First-principles data

At the DFT-r2SCAN level, Sr2Fe2Ge2N [C2/m] shows a shortest Fe–N bond length of 1.81 Å, a shortest Fe–Ge bond length of 2.44 Å and a shortest Sr–N bond length of 2.76 Å.

At the r2SCAN+U level, orthorhombic Li2MnGeO4 [Pmn21] shows a shortest Ge–O bond length of 1.76 Å, a shortest Li–O bond length of 1.95 Å and a shortest Mn–O bond length of 2.05 Å.

At the DFT-r2SCAN level, hexagonal YHfNi2P2 [P63/mmc] shows a shortest Ni–P bond length of 2.18 Å, a shortest Hf–Ni bond length of 2.77 Å and a shortest Y–P bond length of 2.95 Å.

According to r2SCAN+U, KMn(CO3)(PO4) [P21] has a shortest C–O bond length of 1.22 Å, a shortest P–O bond length of 1.52 Å, a shortest Mn–O bond length of 1.87 Å and a shortest K–O bond length of 2.79 Å.

According to r2SCAN+rVV10, triclinic Rb4SnGeSe6 [P1] has a shortest Ge–Se bond length of 2.30 Å, a shortest Sn–Se bond length of 2.47 Å and a shortest Rb–Se bond length of 3.35 Å.

According to DFT-r2SCAN, tetragonal NbIr4Al3 [P4/mmm] has a shortest Ir–Al bond length of 2.56 Å and a shortest Nb–Ir bond length of 2.83 Å.

At the DFT-r2SCAN level, Ce5UN6 [C2/m] shows a shortest U–N bond length of 2.32 Å and a shortest Ce–N bond length of 2.53 Å.

According to DFT-r2SCAN, tetragonal Li2MgSnS4 [I-4] has a shortest Sn–S bond length of 2.41 Å, a shortest Li–S bond length of 2.43 Å and a shortest Mg–S bond length of 2.45 Å.

According to DFT-r2SCAN, cubic Ca12MgAg6 [Im-3] has a d_NN(Ag–Ag) of 2.73 Å, a shortest Ca–Ag bond length of 2.96 Å and a shortest Ca–Mg bond length of 3.71 Å.

According to r2SCAN+rVV10, monoclinic Ca3LuSb3 [Cc] has a shortest Lu–Sb bond length of 3.04 Å and a shortest Ca–Sb bond length of 3.09 Å.

At the r2SCAN+U+rVV10 level, tetragonal Cu2FeBr4 [I-42m] shows a shortest Cu–Br bond length of 2.47 Å and a shortest Fe–Br bond length of 2.48 Å.

At the DFT-r2SCAN level, hexagonal La16Al13 [P-62m] shows a d_NN(Al–Al) of 2.66 Å and a shortest La–Al bond length of 3.22 Å.